PBEsol+DMFT gives the magnesium vanadium oxide Mg3VO4 (#13) (ε_biax = -1.2% in the (100) plane) a largest long-lived d-shell local moment in the paramagnetic state of 2.902 μB and a maximum instantaneous local moment of a d shell of 2.979 μB.
PBEsol+DMFT gives BaCo2Sb2 (I4/mmm) (on the lattice of BaRh2Sb2) a largest long-lived d-shell local moment in the paramagnetic state of 0.442 μB, a maximum instantaneous local moment of a d shell of 1.471 μB and a quasiparticle mass enhancement 1/Z of 1.716.
PBEsol+DMFT gives the cesium manganese fluoride Cs2MnF5 (#123) a largest long-lived d-shell local moment in the paramagnetic state of 3.918 μB and a maximum instantaneous local moment of a d shell of 3.967 μB.
PBEsol+DMFT gives TiIr2In (P4/mmm) (on the lattice of ScIr2In) a largest long-lived d-shell local moment in the paramagnetic state of 0.194 μB, a maximum instantaneous local moment of a d shell of 1.531 μB and a quasiparticle mass enhancement 1/Z of 1.136.
PBEsol+DMFT gives the scandium gold nickel boride ScAu2NiB (#123) a largest long-lived d-shell local moment in the paramagnetic state of 0.090 μB, a maximum instantaneous local moment of a d shell of 0.987 μB and a quasiparticle mass enhancement 1/Z of 1.130.
PBEsol+DMFT predicts that the ruthenium silicide Ru3Si (#123) has a largest long-lived d-shell local moment in the paramagnetic state of 0.158 μB, a maximum instantaneous local moment of a d shell of 1.615 μB and a quasiparticle mass enhancement 1/Z of 1.199.
PBEsol+DMFT gives the Co-Al compound CoAl7 (#225) (at the lattice parameters of CoPd7) a largest long-lived d-shell local moment in the paramagnetic state of 0.181 μB, a maximum instantaneous local moment of a d shell of 1.365 μB and a quasiparticle mass enhancement 1/Z of 1.145.
PBEsol+DMFT predicts that the Nb-Ti-Mo compound Nb2TiMo3 (#35) has a largest long-lived d-shell local moment in the paramagnetic state of 0.239 μB, a maximum instantaneous local moment of a d shell of 1.758 μB and a quasiparticle mass enhancement 1/Z of 1.148.
PBEsol+DMFT gives the V-Rh compound VRh (#221) a largest long-lived d-shell local moment in the paramagnetic state of 1.070 μB, a maximum instantaneous local moment of a d shell of 2.122 μB and a quasiparticle mass enhancement 1/Z of 1.837.
PBEsol+DMFT gives the hafnium zirconium vanadium nitride HfZrVN3 (#186) a largest long-lived d-shell local moment in the paramagnetic state of 0.195 μB, a maximum instantaneous local moment of a d shell of 1.737 μB and a quasiparticle mass enhancement 1/Z of 1.210.
PBEsol+DMFT gives the tungsten zirconium titanium nitride WZr4TiN6 (#99) a largest long-lived d-shell local moment in the paramagnetic state of 0.095 μB, a maximum instantaneous local moment of a d shell of 1.424 μB and a quasiparticle mass enhancement 1/Z of 1.044.
PBEsol+DMFT gives the Co-Fe compound Co2Fe (#15) (uniaxially strained by +2.4% along [010], zero transverse strain) a largest long-lived d-shell local moment in the paramagnetic state of 1.493 μB, a maximum instantaneous local moment of a d shell of 2.272 μB and a quasiparticle mass enhancement 1/Z of 2.408.
PBEsol+DMFT gives the lanthanum manganese silicide LaMnSi3 (#42) a largest long-lived d-shell local moment in the paramagnetic state of 0.519 μB, a maximum instantaneous local moment of a d shell of 1.993 μB and a quasiparticle mass enhancement 1/Z of 1.386.
PBEsol+DMFT gives the Fe-Pd compound FePd5 (#189) a largest long-lived d-shell local moment in the paramagnetic state of 3.112 μB and a maximum instantaneous local moment of a d shell of 3.202 μB.
PBEsol+DMFT predicts that CuC2N2Se2 (P-1) (on the lattice of CuC2N2S2) has a largest long-lived d-shell local moment in the paramagnetic state of 0.056 μB, a maximum instantaneous local moment of a d shell of 0.408 μB and a quasiparticle mass enhancement 1/Z of 1.015.
PBEsol+DMFT gives VRuPt2 (P4/mmm) a largest long-lived d-shell local moment in the paramagnetic state of 0.474 μB, a maximum instantaneous local moment of a d shell of 1.904 μB and a quasiparticle mass enhancement 1/Z of 1.326.
PBEsol+DMFT predicts that Fe2Rh (Fd-3m) has a largest long-lived d-shell local moment in the paramagnetic state of 1.939 μB and a maximum instantaneous local moment of a d shell of 2.454 μB.
PBEsol+DMFT gives the W-Nb compound WNb (#227) a largest long-lived d-shell local moment in the paramagnetic state of 0.080 μB, a maximum instantaneous local moment of a d shell of 1.711 μB and a quasiparticle mass enhancement 1/Z of 1.051.
PBEsol+DMFT gives the Fe-Al-Pb compound Fe3Al2Pb (#164) a largest long-lived d-shell local moment in the paramagnetic state of 0.545 μB, a maximum instantaneous local moment of a d shell of 1.744 μB and a quasiparticle mass enhancement 1/Z of 1.650.
PBEsol+DMFT gives the titanium manganese telluride TiMnTe4 (#164) (+0.75% shear, axes [11-20] and [0001]) a largest long-lived d-shell local moment in the paramagnetic state of 3.090 μB and a maximum instantaneous local moment of a d shell of 3.324 μB.
PBEsol+DMFT predicts that the Ti-Au-Al compound TiAuAl (#71) has a largest long-lived d-shell local moment in the paramagnetic state of 0.352 μB, a maximum instantaneous local moment of a d shell of 1.692 μB and a quasiparticle mass enhancement 1/Z of 1.301.
PBEsol+DMFT predicts that the Ti-Ni-In compound TiNi2In (#225) has a largest long-lived d-shell local moment in the paramagnetic state of 0.147 μB, a maximum instantaneous local moment of a d shell of 1.617 μB and a quasiparticle mass enhancement 1/Z of 1.341.
PBEsol+DMFT gives CHf2N2Ti (#139) (at the lattice parameters of Hf2ZrCN2) a largest long-lived d-shell local moment in the paramagnetic state of 0.114 μB, a maximum instantaneous local moment of a d shell of 1.472 μB and a quasiparticle mass enhancement 1/Z of 1.085.
PBEsol+DMFT predicts that the Zr-V-Fe compound Zr2VFe3 (#166) (8 GPa) has a largest long-lived d-shell local moment in the paramagnetic state of 0.621 μB, a maximum instantaneous local moment of a d shell of 1.906 μB and a quasiparticle mass enhancement 1/Z of 1.694.